DFT results

| formula | symmetry | case | method | remark | result |
|---|---|---|---|---|---|
| zinc-blende GaP | F-43m | Li on Ga's site, charge -1, spin 1/2, about C3v symmetry, nucleus: P with 3 Ga at 2.31 to 2.33 Å and 1 Li at 2.33 Å, 3.94 Å from the atom with the most spin, mean of 3 alike | PBEsol on HSE06 geometries | the isotropic part lacks core polarization; in a test radical the isotropic part was over 25% off the all-electron value | isotropic hfcc a(³¹P) 16.5 MHz; axial hyperfine parameter b of phosphorus-31 (with A∥ = a + 2b) 12.3 MHz |
| AuAl₂ | Fm3̄m, #225 | vacancy-mediated migration of Sn, on the Al sublattice, in a pair with one Al vacancy | PBEsol on r2SCAN geometries | not checked against measurements; activation energies built on it missed their lab check | Em (3D) 0.97 eV; highest saddle-point energy for solute jumps, relative to the most stable solute–vacancy pair 0.93 eV |
| protolysis of Ta(C5H5)(CO)4 with HCOOH in the gas phase, yielding Ta(HCOO)(CO)₄ + CpH | - | - | transition-state theory with Eckart tunneling on ωB97M-V//ωB97X-D3(BJ) | this method missed its lab check on rates | log10 k_HPL at 100 °C (k in cm³/molecule/s) -36.5; log10 k_HPL at 200 °C (k in cm³/molecule/s) -32.1; log10 k_HPL at 300 °C (k in cm³/molecule/s) -29.1; log10 k_HPL at 400 °C (k in cm³/molecule/s) -27.0 |
| initially bare 4H-SiC(11-20), after adsorbing 22.4 H per nm² | - | 1.07 nm² cell | r2SCAN+rVV10 | a rebuilt layer, which a real surface needn't reach; from a provisional projection | avg. ICOHP (C–Si back bonds, intact), before modification, surface C binding 1 added H -8.18 eV; bond-averaged ICOHP for intact back bonds from surface C with 1 added H to neighboring Si, after modification -7.22 eV |
| GaN | - | Fe–Li defect pair (Fe_Ga–Liᵢ), charge 0, Cs symmetry, local vibrational mode: the 2nd highest of 6, mostly of atoms other than the defect's Li | HSE06 at r2SCAN's lattice | may lie within the host's longitudinal optical band | harmonic vibrational frequency 751 cm^-1 |
| amorphous Ga-Zn oxide (Ga:Zn = 2:1) | - | H atom (neighbours Ga at 1.63 Å (which has 3 O), Zn at 1.87 Å (3 O); nearest O at 2.77 and 2.81 Å) at an O vacancy holding one H (charge 0; as H on metal; the missing O was bonded to 2 Ga and 1 Zn; nearest metals Zn at 1.7 Å, Ga at 1.8 Å, Ga at 2.2 Å, Zn at 3.8 Å and Zn at 3.8 Å) | LAK on r2SCAN geometries | not checked against measurements; a learned potential made the glass; the structure isn't a minimum in HSE06; it may ionize in a larger cell; this form is never the stable one in HSE06 | isotropic part of the ¹H hyperfine tensor 34.9 MHz; principal ¹H hyperfine coupling constant of least magnitude 31.5 MHz; A_mid(¹H) (hyperfine principal value of intermediate magnitude) 32.5 MHz; ¹H hyperfine coupling tensor principal component (largest in magnitude) 40.7 MHz |
| clean (111) surface of rhodium | - | band of the Mo-O stretch of O bonded to Mo and Rh (one mode per cell) at the reacting site after the step MoO2Cl* → MoO2* + Cl* (earlier: MoO2Cl2 dissociates at its bond to Cl), simulation cell of 1.0 nm² | DFT-PBEsol | not checked against measurements; the product may have lower forms | per-cell infrared absorption intensity for light polarized normal to the surface 0.0 km/mol |
| Si–Si bond scission by OH⁻ in water for the silicon model cluster Si(SiH₃)(OH)₂–SiH₃ | - | microsolvated by 2 extra waters, 1 mol/L etchant, associative route | ωB97M-V/C-PCM//B3LYP-D4 | this method missed its lab check | Gibbs energy change ΔG for forming the prereaction complex from the separated reactants at 25 °C -33.0 kJ mol⁻¹; free energy of the Si–O bond-forming transition state TS1 relative to the isolated reactants at 25 °C 11.3 kJ mol⁻¹; relative free energy ΔG of the adduct IM1 at 25 °C (separated reactants taken as zero) -9.6 kJ mol⁻¹; ΔG_TS2 (Si-Si breaking, T = 25 °C, relative to the free reactants) -10.8 kJ mol⁻¹; Gibbs free energy of the second intermediate (bond cleaved, new group on the central atom) relative to the separated reactants at 25 °C -46.7 kJ mol⁻¹; ΔG‡ for H transfer via TS3 measured from the separated reactants at 25 °C -43.6 kJ mol⁻¹ |
| rutile SnO₂ | - | Nb–Zn defect pair (Nb_Sn–Zn_Sn), most stable geometry for each charge state | DFT-HSE06 | the supercell may bias an open shell's anisotropy; not checked against measurements | P_min (q = 0), lowest principal value of the elastic dipole tensor Pij (P > 0 for expansion) -5.6 eV; median of the three elastic dipole tensor eigenvalues for the defect with charge 0 (positive when the crystal tends to expand) -2.6 eV; P1 in the 0 charge state (elastic dipole principal values ordered P1 ≥ P2 ≥ P3, positive for dilatation of the crystal) 8.0 eV |
| clean (111) surface of copper | - | surface Cu atom (bonded to 9 Cu, and to N of the adsorbate; 0.2 Å above the adsorbate-free surface's top heavy atom; one of 2 alike) beside intact adsorbed Sb(NMe2)3, surface concentration Γ = 1.14 nm⁻² | r2SCAN ΔSCF on r2SCAN+rVV10 geometries | its lab check passed, but had no case like this | Cu 2p3/2 binding energy (referenced to the Fermi level, calibrated to one measured line) 932.54 eV; Cu 2p3/2 core-level shift with respect to the substrate line -0.26 eV; initial-state Cu 2p3/2 chemical shift referenced to the substrate signal -0.08 eV; final-state contribution to the Cu 2p3/2 core-level shift relative to the substrate peak -0.18 eV |
| aqueous-phase Zr–O bond breaking by the HF₂⁻ anion in zirconium silicate modeled by the Zr(OSiH₃)₂(OH)-OSiH₃ cluster | - | pathway with the entering group first bound to the metal, at 1 M etchant with 3 more explicit waters | ωB97M-V/C-PCM//B3LYP-D4 | this method missed its lab check; includes the metal's uptake of water; the metal may hold too few waters; forms with a further bridge, which can be much lower, were left out | Gibbs energy change ΔG for forming the prereaction complex from the separated reactants at 25 °C -46.8 kJ mol⁻¹; free energy of TS1 (forming Zr-F, breaking Zr-O) relative to isolated reactants at 25 °C -9.3 kJ mol⁻¹; Gibbs free energy at 25 °C of intermediate Int1 (after the metal binds a new ligand other than water, before bond cleavage) referenced to the infinitely separated reactants -92.3 kJ mol⁻¹; Gibbs energy of the second transition state relative to the separated reactants, Zr–F forms and Zr–O breaks, 25 °C -56.0 kJ mol⁻¹; G_rel of intermediate 2 after coordination of a new non-water ligand to the metal and before bond cleavage (25 °C, reference: separated reactants) -125.3 kJ mol⁻¹; ΔG‡ for H transfer via TS3 measured from the separated reactants at 25 °C -88.3 kJ mol⁻¹ |
| clean (110) surface of molybdenum | - | band of the Mo-C stretch of C bonded to three Mo, O and Ru (one mode per cell) at the reacting site after the step Ru(dmbd)(CO)3 → Ru(dmbd)(CO)2* + CO* (dmbd = 2,3-dimethylbutadiene), simulation cell of 1.1 nm² | rev-vdW-DF2 | such values missed their lab check in r2SCAN+rVV10; the product may have lower forms | harmonic frequency 465 cm^-1 |
| baddeleyite (ZrO₂) | - | Fe replacing Zr (Fe_Zr), M_tot = 6 μ_B at q = +2, M_tot = 5 μ_B at q = +1 | DFT-r2SCAN | the spin is unsure; one charge would lose its carrier to a band; the host also self-traps holes; such energies were too low in their lab check | Franck-Condon photoionization energy for hole release from charge +2 0.62 eV |
| hafnon (HfSiO₄) | - | B–Ti defect pair (B_Si–Ti_Hf), most stable geometry for each charge state | DFT-HSE06 | the pair may not be bound; the supercell may bias an open shell's anisotropy; not checked against measurements | lowest principal value of the force dipole tensor at defect charge q = -2, Fermi level at the top of the valence band (positive when it dilates the crystal) -12.1 eV; intermediate principal component of the defect elastic dipole in charge state -2, Fermi energy at the valence-band maximum, positive for a defect that expands the host -7.9 eV; maximum eigenvalue of the elastic dipole tensor Pij for q = -2 and EF = E_VBM (positive = expansive) -6.6 eV |
| C dangling bond (backed by three C, a C on a Si site of the top layer) with added SH near the interface of SiO2 on the polar faces of 4H-SiC (model 4) | - | at a depth of 1.1 Å in 4H-SiC, measured from interface 1 between its Si face (0001) and SiO₂ | DFT-HSE06 | one site in one model; the site was built around H, so may be tight; a lower structure may be missing; its depth differs with its charge; not checked against measurements | passivation reaction energy (negative if exothermic) exchanging atoms with orthorhombic S8 and H2 molecules (Fermi level at mid-gap of 4H-SiC) -0.39 eV; energy of passivation by H₂S with release of 1/2 H₂ (exothermic if negative), Fermi level at mid-gap of 4H-SiC 0.04 eV |
| amorphous In-Zn-O with In:Zn = 1:1 | - | Zn atom (neighbours O at 1.86, 1.87 and 1.95 Å; nearest metal Zn at 2.56 Å; 2.09 Å from the defect) at an O vacancy (charge +2; the missing O was bonded to 1 In and 2 Zn; nearest metals Zn at 2.1 Å, Zn at 2.1 Å, In at 2.5 Å, In at 3.4 Å and Zn at 3.5 Å) | LAK ΔSCF on r2SCAN geometries | not checked against measurements; a learned potential made the glass; without the cell's charged background, about 0.2 eV higher per unit of positive charge | core-electron binding energy shift ΔCEBE of Zn 2p from the Zn mean in the defect-free film 1.01 eV |
| amorphous In-Zn-O with In:Zn = 5:1 | - | O atom (neighbours Zn at 1.92 Å (which has 4 O), In at 2.05 Å (5 O), In at 2.12 Å (5 O); 2.47 Å from the defect) at an O vacancy (charge +2; the missing O was bonded to 3 In; nearest metals In at 2.2 Å, In at 2.4 Å, In at 2.7 Å, Zn at 2.9 Å and In at 3.4 Å) | HSE06 ΔSCF on r2SCAN geometries | not checked against measurements; a learned potential made the glass; without the cell's charged background, about 0.2 eV higher per unit of positive charge | core-electron binding energy shift ΔCEBE of O 1s from the O mean in the defect-free film 0.36 eV |
| V_O with added N near the a-HfO₂/a-InGaZn₄O₇ interface | - | within non-crystalline HfO₂, 0.2 Å from interface no. 1 | HISS | one site in one model; one charge is only metastable; includes a wider rearrangement of the stack; the same calculation in HSE06 missed its lab check | ε(+1/0) − E_VBM, a-InGaZn₄O₇ 3.79 eV |
| Si(100)(2×1) with two H atoms per dimer (one on each Si) | - | etch step H2O2(g) → H2O (near the surface, with no covalent bond to it) + O (on the site's neighbour Si and a further Si), with the surface's Si-Si parted (the first reaction of H2O2 near the Si-Si back bond of (*Si)2(*SiH)SiH; biaxially strained by +2%), in-plane cell area of 1.23 nm² | r2SCAN+rVV10 | its k-points omit Γ, so the gap may be too wide | highest occupied orbital energy of the initial slab on the absolute vacuum scale -5.44 eV; slab LUMO energy vs. vacuum before the reaction step -3.79 eV |
| amorphous mixed oxide of indium, gallium and zinc in the atomic proportions 3:1:1 | - | O atom (of a hydroxyl; neighbours Ga at 1.88 Å (which has 4 O), Zn at 2.15 Å (5 O), In at 2.32 Å (6 O); H at 1.023 Å; 1.02 Å from the defect) at interstitial H (charge +1; as a hydroxyl; nearest metals In at 2.5 Å, Ga at 2.6 Å, Zn at 2.6 Å, In at 2.6 Å and In at 2.7 Å), broadened by 1 eV, energy scale aligned to the experimental peak of ZnO | LAK with a full core hole on r2SCAN geometries | not checked against measurements; a learned potential made the glass | X-ray absorption cross-section σ at O K-edge peak 1 of 2 1.00 Mb; O K-edge absorption cross section at the 2nd of 2 peaks 1.24 Mb |
| amorphous Ta₂O₅ surface bearing 4.7 OH groups per nm² | - | reaction O-Ti(OiPr)3* + H2O → O-Ti(OH)(OiPr)2* + iPrOH (co-reactant's ligand exchange; following O-H* + Ti(OiPr)4 → O-Ti(OiPr)3* + iPrOH; the grafted Ti is bonded to two O and one OH of the surface), surface supercell of 1.27 nm² | HSE06-D3(BJ)//r2SCAN+rVV10 | r2SCAN+rVV10 missed its lab check on barriers; one patch of a glass that a learned potential made; the barrier may be largely the molecule's release from another site; the path ends above the lowest product, and the step's own rise may be far lower | overall energy barrier including desorption (largest rise from any state to a later one) 1.70 eV |
| initially bare Ge(100), with buckled dimers (p(2×2)), then modified (added HBr: 3.1 per nm²) | - | recoil ejection of Br from the surface, kick along the outward normal to the Br atom, which has 1 Br-Ge bond to the surface and is outermost, 1.28 nm² cell at 0 K | r2SCAN molecular dynamics | this method missed its lab check on differences between elements' cohesive energies; from the kinematics of one elastic head-on hit from behind, so not a sputtering threshold | minimum He projectile energy E_min for the threshold recoil 21.1 eV; minimum Ne projectile energy E_min for the threshold recoil 5.95 eV; minimum Ar projectile energy E_min for the threshold recoil 4.31 eV; minimum Kr projectile energy E_min for the threshold recoil 3.83 eV; minimum Xe projectile energy E_min for the threshold recoil 4.07 eV; threshold incident electron energy Eth for knock-on ejection 124 keV |
| MgO | Fm-3m | Ti on Mg's site next to a vacancy of Mg, charge +2, spin 1, about C2v symmetry, nucleus: Mg with 6 O at 2.06 to 2.13 Å, 2.13 Å from the atom with the most spin | r2SCAN on HSE06 geometries | HSE06, which gave the structure, may spread the hole too far; the isotropic part lacks core polarization | A_iso(²⁵Mg) 1.69 MHz; anisotropic ²⁵Mg hyperfine coupling constant b (A∥ = a + 2b) 0.06 MHz |
| α-cristobalite SiO₂(101) surface with 4.9 single silanols/nm² | - | etch step (*O)2SiCl2 + HCl(g) → (*O)SiCl3 + *OH (HCl breaking the Si-O back bond; once the site has reacted with 1 HCl), in-plane cell area of 1.63 nm² | transition-state theory on HSE06-D3(BJ)//r2SCAN+rVV10 with a ωB97M-V cluster correction | r2SCAN+rVV10 missed its lab check on barriers | log10 of the forward rate per vacant site (s⁻¹) from the gas at a reactant partial pressure of 1 Torr and 25 °C -24.1; log10 of the forward rate per vacant site (s⁻¹) from the gas at a reactant partial pressure of 1 Torr and 250 °C -12.9; log10 of the forward rate per vacant site (s⁻¹) from the gas at a reactant partial pressure of 1 Torr and 600 °C -6.9; log₁₀ of the surface reaction rate constant k (s⁻¹) from the adsorbed state at 25 °C -20.6; log₁₀ of the surface reaction rate constant k (s⁻¹) from the adsorbed state at 250 °C -6.6; log₁₀ of the surface reaction rate constant k (s⁻¹) from the adsorbed state at 600 °C 0.8 |
| the reaction Zr(CH3O)(MeCp)(CH3)* → Zr(CH3O)(MeCp)* + CH3* on Si-terminated ZrSi2(021) (axes c < a < b) | - | - | rev-vdW-DF2 | DFT didn't follow the whole path | TS Zr···C distance (bond cleavage) 2.69 Å; TS imaginary mode frequency with a frozen slab (absolute value) 64 cm^-1; net Bader charge of the adsorbate at the transition state -0.08 e; ZPE correction to the forward barrier 0.02 eV |
| clean (1̄11)-oriented monoclinic HfO₂ surface | - | surface Hf atom (bonded to 6 O, and to O of the adsorbate; 1.4 Å below the adsorbate-free surface's top heavy atom) beside adsorbed atomic O, surface concentration Γ = 0.76 nm⁻² | r2SCAN+rVV10 | - | smallest bonded Hf–O distance 2.03 Å; max. Hf-O bond distance 2.29 Å; surface–adsorbate Hf–O bond length 2.18 Å |
| amorphous mixed oxide of indium, gallium and zinc in the atomic proportions 5:1:3 | - | metal with a share of the trapped electrons at an O vacancy (charge 0) | HSE06 on r2SCAN geometries | such values missed their lab check, which had only other elements; a learned potential made the glass; some sites may ionize in a larger cell; some sites aren't minima in HSE06 | unsigned ¹¹⁵In QCC (C_Q), avg. of 22 In sites 216 MHz; smallest absolute ¹¹⁵In quadrupole coupling constant C_Q among 22 sites where the atom is In 92 MHz; unsigned quadrupolar coupling C_Q of the ¹¹⁵In nucleus, greatest value among 22 sites where the species is In 403 MHz; 1σ variation over 22 In sites in the unsigned ¹¹⁵In NMR quadrupolar coupling C_Q 77 MHz; ¹¹⁵In NMR quadrupolar coupling magnitude abs(C_Q), averaged over the 9 sites with 4 In–O bonds each 224 MHz |
| dissociation of adsorbed Hf(NH)F₂ into adsorbed HfNF₂ and H on the Hf/N-terminated HfN(100) surface | - | - | harmonic transition-state theory on optB88-vdW//rev-vdW-DF2 | the same calculation in rev-vdW-DF2 missed its lab check on barriers; the barrier may be too low, as DFT didn't follow the whole path | 200 °C forward rate constant, log10(k/s⁻¹) 2.1; 300 °C forward rate constant, log10(k/s⁻¹) 3.8; 400 °C forward rate constant, log10(k/s⁻¹) 5.0; log10 of the reverse reaction rate per site in s⁻¹ at unit coverages and 300 °C 4.0 |
| sulfur diffusion along the Σ=5 (001) twist boundary of face-centred cubic Ir | - | - | DFT-r2SCAN | this method missed its lab check | E(substitutional S) − E(most stable S state there) 0.00 eV; energy of the S_Ir–V_Ir pair relative to the most stable S state there 0.48 eV; energy penalty for S as an interstitial or interstitialcy relative to its most stable state there 1.25 eV |
| gas-phase dissociation MoCl5(thf)⁺ → MoCl4(thf) + Cl⁺ | - | thf: tetrahydrofuran | ωB97M-V//ωB97X-D3(BJ) | not checked against measurements; far from the other functionals | dissociation energy at 0 K 5.80 eV |
| amorphous In-Zn-O with In:Zn = 2:1 | - | O atom (bonded to 3 In and 1 Zn; 2.99 Å from the defect) at an O vacancy holding one H (charge -1; as H on metal; the missing O was bonded to 3 In; nearest metals In at 1.8 Å, In at 2.0 Å, In at 3.0 Å, In at 3.5 Å and Zn at 3.5 Å) | LAK on r2SCAN geometries | such values missed their lab check; a learned potential made the glass; it may ionize in a larger cell; metals trap two of the electrons, and in HSE06 such forms are almost never as stable as charge +1; includes a lasting rearrangement of the glass | NQCC C_Q for ¹⁷O 2.28 MHz |
| amorphous In-Ga-Zn oxide (In:Ga:Zn = 5:1:6) | - | O atom (bonded to 3 In and 1 Zn at 2.12 to 2.20 Å), defect-free, quenched sample 6 | LAK on r2SCAN geometries | such values missed their lab check; a learned potential made the glass | NQCC C_Q for ¹⁷O -2.40 MHz |